DFT results

crystal	symmetry	case	theory	remark	result
rhombohedral Pd3GeP16F48	R3m, no. 160	-	r2SCAN+rVV10	-	volume per atom 16.6 Å^3/atom
beta-PbO	Pbcm	(100) surface	r2SCAN+rVV10	-	surface energy σ 0.19 J/m2
hexagonal magnesium boron nitride	P63cm, no. 185	-	r2SCAN meta-GGA	-	net spin moment 0.00 μB/atom
monoclinic Li3AgZn	P21/m, no. 11	(112) surface plane	r2SCAN meta-GGA	-	adsorption energy of the undissociated NH3 molecule with the r²SCAN meta-GGA -0.73 eV
monoclinic BaP2	P21/c, no. 14	-	r2SCAN+rVV10	-	net spin moment 0.00 μB/atom
ThB2C	R-3m	-	DFT (PBEsol)	-	ρ 9.12 g cm⁻³; energy relative to competing phases -28 meV atom⁻¹; density of states at the Fermi energy 0.19 per eV per atom
triclinic Hf11N12	P-1, no. 2	V_N× center	r2SCAN meta-GGA	-	vacancy-induced change in total magnetic moment 0.00 μ_B
tetragonal Mg14HgCdO16	P4/mmm, no. 123	-	HSE06 hybrid DFT	-	calculated E_g 2.89 eV
tetragonal CuInSnSe4	I-4, no. 82	Cu_i center	a hydrogen-like model (on r2SCAN's band mass)	a hydrogen-like estimate	defect donor level below the conduction band edge 0.01 eV; deepest defect level measured from the nearest band edge 0.01 eV
tetragonal Nb2Ge	I4/mcm, no. 140	-	r2SCAN meta-GGA	-	net spin moment 0.00 μB/atom
HgMoO4	C2/c	-	HSE06 hybrid DFT	-	calculated minimum vertical gap between the valence and conduction bands 3.84 eV; calculated E_gap with SO coupling 3.53 eV
hexagonal SrPd2Zn3	P6/mmm, no. 191	-	r2SCAN meta-GGA	-	incompressibility 89 GPa